{"formula": "trigonal Mg₂SrF₆", "sg": "P3̄1m", "xc": "LDA", "mean electron effective mass [electron masses]": 0.53}